Computed values

compound, system, method, remark, reaction energy (electronic) [eV], "thermodynamic driving force as ΔG of reaction at 200 °C, each gas at 1 bar [eV]", "thermodynamic driving force as ΔG of reaction at 300 °C, each gas at 1 bar [eV]", "thermodynamic driving force as ΔG of reaction at 400 °C, each gas at 1 bar [eV]"
reaction Ni(tmeda)Cl2(g) + CH3CH(CH3)OH(g) → Ni(s) + tmeda(g) + CH3C(CH3)O(g) + 2 HCl(g), tmeda: tetramethylethylenediamine, r2SCAN+rVV10//rev-vdW-DF2, "this method missed its lab check, putting depositions too far uphill", 2.27, 0.33, 0.00, -0.33
the reaction ZrF4(g) + 4 SiH3N(CH3)2(g) → ZrSi2(s) + 4 CH3NCH2(g) + 2 SiF2(g) + 8 H2(g), -, RPBE//rev-vdW-DF2, "this method missed its lab check, putting depositions too far uphill", 7.55, 1.18, 0.06, -1.07
the reaction Co(acac)3(g) + 3/2 Al(CH3)2Cl(g) → CoAl(s) + 1/2 AlCl3(g) + 9/2 C2H4(g) + 6 CO(g) + 3 CH4(g), acac: acetylacetonate, r2SCAN+rVV10//rev-vdW-DF2, "this method missed its lab check, putting depositions too far uphill", 9.54, 0.49, -1.20, -2.88
reaction Ru(tmm)(CO)3(g) + 6 O2(g) → Ru(s) + 5 CO2(g) + 2 CO(g) + 3 H2O(g), tmm: trimethylenemethane, r2SCAN+rVV10//rev-vdW-DF2, "this method missed its lab check, putting depositions too far uphill", -23.59, -25.36, -25.74, -26.13
reaction Al(CH3CH(CH2)CH3)3(g) + 1/2 [CoCl2]2(g) → Co(s) + Al(CH3CH(CH2)CH3)Cl2(g) + 2 CH3C(CH2)CH3(g) + H2(g), -, r2SCAN+rVV10//rev-vdW-DF2, "this method missed its lab check, putting depositions too far uphill", -0.92, -2.89, -3.23, -3.59
the reaction ScSi(s) + SiH3N(CH3)2(g) → ScN(s) + 2 SiC(s) + 9/2 H2(g), -, optB88-vdW//rev-vdW-DF2, not checked against measurements, -2.77, -5.06, -5.39, -5.72
"gas–solid reaction CoH(PF3)4(g) + 2 SiH3N(CH3)2(g) → CoSi2(s) + 2 HN(CH3)2(g) + 4 PF3(g) + 5/2 H2(g), written per CoH(PF3)4 molecule", -, optB88-vdW//rev-vdW-DF2, "this method missed its lab check, putting depositions too far uphill", 1.17, -2.68, -3.43, -4.17
reaction WOF4(g) + SiH(CH3)3(g) → W(s) + SiF4(g) + CO(g) + H2(g) + 2 CH4(g), -, RPBE//rev-vdW-DF2, "this method missed its lab check, putting depositions too far uphill", -0.82, -2.69, -3.03, -3.38
reaction Ir(CH2CHCH2)3(g) + 3/2 CH3OH(g) → Ir(cr) + 3 CH3CHCH2(g) + 3/2 HCHO(g), -, rev-vdW-DF2, "this method missed its lab check, putting depositions too far uphill", -0.52, -2.49, -2.86, -3.23
reaction Ti(CH3)2Cp2(g) + SiHCl3(g) + 5 H2(g) → TiSi(s) + 6 C2H4(g) + 3 HCl(g), -, rev-vdW-DF2, "this method missed its lab check, putting depositions too far uphill", 3.34, 1.67, 1.23, 0.81
the reaction Hf(CH3)2Cp2(g) + SiCl4(g) + 9 H2(g) → HfSi(s) + 9/2 C2H4(g) + 3 CH4(g) + 4 HCl(g), -, rev-vdW-DF2, "this method missed its lab check, putting depositions too far uphill", 0.98, 0.69, 0.42, 0.19
the reaction Cu(acac)2(g) + H2(g) → Cu(s) + 2 Hacac(g), "Hacac: acetylacetone (enol), acac: acetylacetonate", r2SCAN+rVV10//rev-vdW-DF2, "this method missed its lab check, putting depositions too far uphill", -1.03, -1.07, -1.11, -1.13
the reaction 2 Ni(tmeda)Cl2(g) + 7 Al(C2H5)3(g) → Ni2Al3(s) + 4 Al(C2H5)2Cl(g) + 2 tmeda(g) + 13 C2H4(g) + 13/2 H2(g), tmeda: tetramethylethylenediamine, r2SCAN+rVV10//rev-vdW-DF2, "this method missed its lab check, putting depositions too far uphill", 7.57, -4.94, -7.12, -9.29
reaction CoCp2(g) + 2 Si2Cl6(g) + H2(g) → CoSi(s) + 3 SiCl4(g) + 2 CpH(g), -, optB88-vdW//rev-vdW-DF2, "this method missed its lab check, putting depositions too far uphill", -1.50, -1.99, -2.10, -2.21
reaction 5 MoH2Cp2(g) + 3 SiH4(g) → Mo5Si3(s) + 10 CpH(g) + 6 H2(g), -, optB88-vdW//rev-vdW-DF2, "this method missed its lab check, putting depositions too far uphill", -2.16, -7.69, -8.88, -10.05
reaction Al(CH3CH(CH2)CH3)3(g) + Ru(C6H6)(chd)(g) → RuAl(s) + 2 C6H6(g) + 3 CH3C(CH2)CH3(g) + 5/2 H2(g), "chd: 1,3-cyclohexadiene", rev-vdW-DF2, "this method missed its lab check, putting depositions too far uphill", -0.22, -4.61, -5.39, -6.17
the reaction 2 MoOCl4(g) + 9/4 (CH3)3CNH2(g) → Mo2N(s) + CH3C(CH2)CH3(g) + 5/4 CH3C(CH2)NH2(g) + 3/4 CO2(g) + 1/2 CO(g) + 8 HCl(g), -, rev-vdW-DF2, "this method missed its lab check, putting depositions too far uphill", 5.66, -0.18, -1.20, -2.22
the reaction 5 Ti(N(CH3)2)4(g) + 3 SiH4(g) → Ti5Si3(s) + 20 CH3NCH2(g) + 16 H2(g), -, optB88-vdW//rev-vdW-DF2, "this method missed its lab check, putting depositions too far uphill", 27.39, 5.56, 1.75, -2.10
reaction Ti(N(CH3)2)2Cl2(g) + 1/2 [AlCl3]2(g) + 5/2 H2(g) → TiAl(s) + HN(CH3)2(g) + CH3NCH2(g) + 5 HCl(g), -, rev-vdW-DF2, "this method missed its lab check, putting depositions too far uphill", 7.76, 5.60, 5.17, 4.75
reaction 2 Ni(iPr-amd)2(g) + SiCl4(g) + 8 H2(g) → Ni2Si(s) + 4 CH3CH(CH3)NCHCH3(g) + 4 CH3CHCH2(g) + 4 HCl(g) + 4 NH3(g), "iPr-amd: N,N'-diisopropylacetamidinate", rev-vdW-DF2, "this method missed its lab check, putting depositions too far uphill", 0.76, -4.22, -5.36, -6.45
process that consumes Pt(PF3)4(g) and 2 O2(g) and evolves 4 POF3(g) per atom of solid platinum deposited, -, optB88-vdW//rev-vdW-DF2, "this method missed its lab check, putting depositions too far uphill", -9.43, -9.91, -10.01, -10.10
reaction 3 Al(CH3CH(CH2)CH3)3(g) + Ni(EtCp)2(g) → NiAl3(s) + 2 cyclo[C(CHCH3)CHCHCHCH](g) + 9 CH3C(CH2)CH3(g) + 11/2 H2(g), -, RPBE//rev-vdW-DF2, "this method missed its lab check, putting depositions too far uphill", 3.60, -6.69, -8.51, -10.33
the reaction 5/2 W(s) + CH3CH2I(g) → 1/2 WI2(s) + 2 WC(s) + 5/2 H2(g), -, optB88-vdW//rev-vdW-DF2, not checked against measurements, -0.78, -1.81, -1.93, -2.04
reaction Ti(N(CH3)2)4(g) + 9/4 [AlH(CH3)2]2(g) → Al3Ti(s) + 3/2 Al(CH3)3(g) + 4 CH3NCH2(g) + 2 H2(g) + 9/2 CH4(g), -, RPBE//rev-vdW-DF2, "this method missed its lab check, putting depositions too far uphill", 2.03, -3.76, -4.87, -5.97
reaction 3/2 ZrSi2(s) + Si2Cl6(g) → 5 Si(s) + 3/2 ZrCl4(g), -, RPBE//rev-vdW-DF2, "this method missed its lab check, putting depositions too far uphill", -1.40, -1.86, -1.95, -2.04
reaction MoOCl4(g) + 4/7 (CH3)2NNH2(g) → Mo(s) + 4/7 HCN(g) + 4/7 CO(g) + 2/7 N2(g) + 3/14 O2(g) + 4 HCl(g), -, optB88-vdW//rev-vdW-DF2, "this method missed its lab check, putting depositions too far uphill", 3.96, 0.73, 0.16, -0.41
reaction 5 HfN(s) + Hf(N(CH3)2)3Cp(g) → 2 Hf3N4(s) + 21/4 C(s) + 23/4 CH4(g), -, RPBE//rev-vdW-DF2, "this method missed its lab check, putting depositions too far uphill", -5.91, -8.87, -9.39, -9.90
reaction 3/2 [Al(N(CH3)2)3]2(g) + Ni(CH2CHCH2)Cp(g) → NiAl(s) + Al(N(CH3)2)2Cp(g) + Al(CH2CHCH2)(N(CH3)2)2(g) + 5 CH3NCH2(g) + 5/2 H2(g), -, RPBE//rev-vdW-DF2, "this method missed its lab check, putting depositions too far uphill", 5.52, -1.05, -2.22, -3.39
reaction 3 HfF4(g) + 4 NH3(g) → Hf3N4(s) + 12 HF(g), -, optB88-vdW//rev-vdW-DF2, "this method missed its lab check, putting depositions too far uphill", 10.98, 8.08, 7.56, 7.03
reaction ScCp2Cl(g) + 5/2 SiH2Cl2(g) → ScSi(s) + 3/2 SiCl4(g) + 2 CpH(g) + 3/2 H2(g), -, r2SCAN+rVV10//rev-vdW-DF2, "this method missed its lab check, putting depositions too far uphill", 1.89, 1.21, 1.07, 0.94
reaction Ru(C6H6)(chd)(g) + 3 [AlH(CH3)2]2(g) → RuAl6(s) + 2 C6H6(g) + H2(g) + 6 CH3(g) + 6 CH4(g), "chd: 1,3-cyclohexadiene", optB88-vdW//rev-vdW-DF2, "this method missed its lab check, putting depositions too far uphill", 6.00, -0.89, -2.23, -3.55
overall reaction MoO2Br2(g) + 5/2 SiH4(g) -> MoSi2(s) + 1/2 SiBr4(g) + 3 H2(g) + 2 H2O(g), -, r2SCAN+rVV10//rev-vdW-DF2, "this method missed its lab check, putting depositions too far uphill", -2.95, -3.59, -3.77, -3.95